First-principles data

Compound	Space group	System	observed	Theory	Remark	Result
GeSi3C3Sn	P3m1, #156	P substitutional on Si (next to 1 C), 1 out of 12	-	PBE+D3	doubtful: it includes the strain energy of another functional's geometry	substitutional energy 0.26 eV
alpha-elemental chromium	-	(1 1 1) surface plane, 8.9 Å thick film	Cr (Im-3m): work function 4.37 eV (300 K, photoelectric threshold)	r²SCAN	-	electron work function 4.18 eV
SiGe5N8	I-4	-	-	PBEsol	-	average electron effective mass 0.25 m0
lonsdaleite (C)	P63/mmc	(0001) surface, 6.2 Å film, hydrogen-capped	-	r2SCAN+D3(BJ)	-	ionization energy 3.60 eV
CdSnSb2	R3m, #160	(11-20) surface plane, 6.9 Å thick film	-	PBEsol	-	surface energy σ 0.42 J/m²
Sn2GeSiO8	P2/m, #10	-	-	optB88-vdW	doubtful: it includes the strain energy of another functional's geometry	ΔE_mix vs. P2/m Ge3SiO8 and P2/m Sn3SiO8 28.25 meV/atom
MgHg3S2O2	P3m1, #156	-	-	PBEsol	-	formation energy per atom -0.58 eV/atom
ScAgP2S6	P-31c, #163	-	-	r²SCAN	-	average electron effective mass 2.09 m0
WMoO6	P4mm, #99	neutral Mo-on-W antisite, 32-atom supercell, elemental reference states	-	PBEsol	doubtful	formation energy 0.82 eV
Mg2Zn3O5	R3m, #160	-	-	r2SCAN+rVV10	-	formation energy per atom -2.14 eV/atom
vacancy-ordered double perovskite rubidium hexabromostannate(IV)	-	(1 1 1) surface plane, 18.4 Å thick film	-	r²SCAN	-	ionization energy 6.63 eV
In3Al5N8	P3m1	neutral N vacancy (site 2 of 8), 48-atom cell, from the pure elements	-	MACE-MPA-0 (machine-learned potential)	-	formation energy -0.14 eV